PBEsol gives Sc5Pt9Si7 [P-6] (r2SCAN structure) a v$_F$ (Fermi-surface average) of 2.55 ×10⁵ m/s.
HSE06 predicts that Pt2Al [Pnma] (r2SCAN structure, axes b < a < c) has a v$_F$ (Fermi-surface average) of 6.50 ×10⁵ m/s.
HSE06 gives YPtAs [P6$_3$/mmc] (r²SCAN geometry) a v$_F$ (Fermi-surface average) of 6.70 ×10⁵ m/s.
PBEsol predicts that Cu3Au-type ZrIr$_3$ (r²SCAN geometry) has a v$_F$ (Fermi-surface average) of 6.09 ×10⁵ m/s.
LAK gives LaNiZn [P-62m] (r²SCAN geometry) a v$_F$ (Fermi-surface average) of 3.94 ×10⁵ m/s.
HSE06 predicts that β-PdBi$_2$ (r²SCAN geometry) (remark: without dispersion, so weakly bound layers or chains may lie too far apart; the lattice has imaginary phonons at 295 K in one or more functionals) has a v$_F$ (Fermi-surface average) of 11.4 ×10⁵ m/s.
HSE06 predicts that AuCu3-type LaPb$_3$ (r²SCAN geometry) has a v$_F$ (Fermi-surface average) of 10.6 ×10⁵ m/s.
LAK gives Nb$_5$GaSn$_2$ [I4/mcm] (r²SCAN geometry) a v$_F$ (Fermi-surface average) of 3.77 ×10⁵ m/s.
HSE06 predicts that Y$_5$Si$_3$C [P6$_3$/mcm] (r²SCAN geometry) has a v$_F$ (Fermi-surface average) of 2.76 ×10⁵ m/s.
HSE06 predicts that Sr2Pt2In [C2/c] (r2SCAN structure, axes b < c < a) has a v$_F$ (Fermi-surface average) of 5.20 ×10⁵ m/s.
r2SCAN + SOC predicts that Mg$_2$Ir$_5$SiB$_2$ [P4/mbm] (r²SCAN geometry) has a v$_F$ (Fermi-surface average) of 6.93 ×10⁵ m/s.
LAK predicts that rock-salt ScBi (r²SCAN geometry) (remark: without dispersion, so weakly bound layers or chains may lie too far apart) has a v$_F$ (Fermi-surface average) of 6.85 ×10⁵ m/s.
PBEsol gives Y$_5$Pd$_2$In$_4$ [Pbam] (r2SCAN-relaxed structure, c < a < b) a v$_F$ (Fermi-surface average) of 3.34 ×10⁵ m/s.
HSE06 predicts that Au2ScAl [Fm-3m] (r2SCAN structure) has a v$_F$ (Fermi-surface average) of 9.33 ×10⁵ m/s.
r2SCAN + SOC predicts that TaBe$_{12}$ [I4/mmm] (r²SCAN geometry) has a v$_F$ (Fermi-surface average) of 7.31 ×10⁵ m/s.
PBEsol gives KHg [P-1] (relaxed using the r2SCAN functional, a the shortest axis and c the longest) a v$_F$ (Fermi-surface average) of 5.36 ×10⁵ m/s.